At the rVV10 level, monoclinic Au1 F6 N1 O2 in P2/m, monoclinic (at 1.5 gigapascals) (remark: without LO-TO splitting) shows a highest optical phonon frequency at Γ of 2312 cm-1. According to PBEsol, BaAuZnGe2 in I4mm has a formation energy of -0.47 eV per atom. According to PBEsol, hexagonal K1 La1 O2 in P6$_3$/mmc, hexagonal (remark: doubtful) has a m$_h$* (harmonic average over directions) of 1.721 m_0. At the MACE-MPA-0 (machine-learned potential) level, tetragonal Cu2 Hg1 Sn1 Te4 in I-42m, tetragonal (strained +0.75% in shear between [110] and [001]) shows a strain energy E$_s$ of 0.119 meV atom⁻¹ and a shearing stress of 0.161 GPa. According to N12-SX, beta-barium fluorozirconate has a calculated band-gap energy of 9.05 eV. According to PBEsol, NbAs2 in C2/m (+1.5% biaxial strain in the (001) plane, other dimensions held) has a strain energy E$_s$ of 8.324 meV atom⁻¹ and a ⟨σ$_∥$⟩ (tension positive) of 4.840 GPa. According to PBEsol, tetragonal Al1 As4 Ga2 In1 in P-42m, tetragonal has a calculated band-gap energy of 0.43 eV. At the r2SCAN level, ScSe in F-43m shows a ρ of 3.774 g/cm^3, a mean distance to the closest neighbouring atom of 2.607 Å, a unit cell dimension a of 6.020 Å and a minimum distance from Sc to any other atom of 2.607 Å. At the r2SCAN level, rhombohedral Gd1 O2 Sc1 in R-3m, rhombohedral (at 4 gigapascals) shows a maximum spin magnetic moment on a single atom of 6.918 μ_B. According to PBEsol, BaSrB2S5 in P1 (remark: doubtful) has an electron effective mass m* of 1.48 m_0. At the vdW-DF-cx level, monoclinic Ac1 Li4 Na2 P4 Sc1 in C2/m, monoclinic (remark: doubtful: it includes the strain energy of another functional's geometry) shows a mixing energy relative to NaLi$_2$AcP$_2$ and NaLi$_2$ScP$_2$ in the P-3m1 structure of 50.80 meV atom⁻¹. At the mTASK level, rhombohedral Ca2 Pd1 Se1 in R-3m, rhombohedral shows an electron effective mass m* of 0.17 m_0. According to GAM, trigonal Al2 C4 Ti3 W3 in P3m1, trigonal has a formation energy of -0.11 eV per atom. At the HSE06 level, tetragonal Al2 Ta1 W3 in P4/mmm, tetragonal shows a calculated band-gap energy of 0.00 eV. At the vdW-DF3-opt2 level, rhombohedral Ca1 F1 H1 O1 in R3m, rhombohedral shows an average volume per atom of 13.5 Å³/atom. According to PET-OMat-S (machine-learned potential), orthorhombic ordered Sn$_{0.25}$Si$_{0.75}$ in Pmmn, orthorhombic (-2.25% biaxial (010) strain at constant perpendicular cell length) (remark: without LO-TO splitting) has a highest optical phonon frequency at Γ of 506 cm-1. At the PBEsol level, monoclinic N6 Zn1 in C2, monoclinic shows a calculated band-gap energy of 3.50 eV. According to r2SCAN+D3(BJ), CsK2Cl3 in P-3m1 (on the lattice of CsK2Br3) has a calculated band-gap energy of 5.15 eV. At the B1WC level, hexagonal As1 Ba2 Li2 P1 in P-6m2, hexagonal shows a calculated band-gap energy of 1.69 eV. At the PET-MAD-S 1.6 (machine-learned potential) level, hexagonal Ag1 Ca2 Cu1 P2 in P-6m2, hexagonal shows a lowest ω$_{opt}$(Γ) (< 0 if imaginary) of 75.87 cm-1. According to SOGGA11, InB3AsPSb2 in P1 has an average volume per atom of 18.4 Å³/atom. At the r2SCAN+D3(BJ) level, monoclinic Ga2 S1 Se2 in Cm, monoclinic (-4.5% equibiaxial strain in (100)) (remark: doubtful) shows an average volume per atom of 21.3 Å³/atom. At the r2SCAN level, Be3Cd3S5Se in P3m1 shows a calculated band-gap energy of 1.81 eV. At the PET-OMat-S (machine-learned potential) level, monoclinic Al2 In3 La1 Te6 in Cm, monoclinic shows a formation energy of -0.52 eV per atom.